Simulation summary

| crystal | symmetry | case | functional | remark | electron work function [eV] |
|---|---|---|---|---|---|
| SrInP | Pnma | (100) surface, 7.4 Å film | SCAN+rVV10 | - | 3.7 |
| CaFe$_{2}$SiP | - | (100) surface slab, roughly 8 angstroms thick | r2SCAN | doubtful | 3.9 |
| Ba$_{2}$Ir$_{3}$O$_{8}$ | C2/m, #12 | (110)-oriented surface, 5.6 Å slab | PBEsol | - | 3.3 |
| Zr$_{2}$AuC | Cmcm, #63 | (100)-oriented surface, 6.5 Å slab | AM05 | - | 2.9 |
| Sc5Ag4In | P4/mmm | (110) surface, 7.2 Å film | HSE06 | - | 3.6 |
| Zr6Ga2Al | - | (10-10) film, about 13 Å thick (on the ordered crystal's own axes) | WC | - | 3.2 |
| Nb$_{4}$V$_{2}$Mo$_{3}$ | P-3m1, #164 | (11-20)-oriented surface, 9.0 Å slab | vdW-DF-cx | - | 4.2 |
| NbRu$_{3}$Ge$_{2}$ | P4/mmm, #123 | (110)-oriented surface, 6.3 Å slab | rev-vdW-DF2 | - | 4.7 |
| LaRuZn | - | (10-10) surface slab, with a thickness of about 12 Å, orientation given in the ordered crystal's own axes | r2SCAN | - | 2.8 |
| Sc2TaNbGe2 | P-4m2 | (001) surface, 22.1 Å film | LDA | - | 2.9 |
| Pt$_{4}$Ag | R-3m, #166 | (10-11)-oriented surface, 7.2 Å slab | r²SCAN+D3(BJ)-ATM | - | 5.5 |
| YGe3 | Cmcm | (110) surface, 3.9 Å film | PBEsol | - | 3.3 |
| Li$_{2}$NbF$_{6}$ | P-31m, #162 | (10-10)-oriented surface, 17.1 Å slab | PBEsol | doubtful: a missing or small moment may come from starting with too little spin, or none | 2.8 |
| Ru$_{2}$Al$_{3}$ | I4/mmm, #139 | (110)-oriented surface, 6.5 Å slab | optB88-vdW | - | 4.8 |
| Ge$_{2}$S$_{3}$Te | - | freestanding sheet | PBEsol | doubtful | 5.2 |
| Ti4AlGeN2 | P-6m2 | (11-20) surface, 4.5 Å film | r2SCAN | - | 3.5 |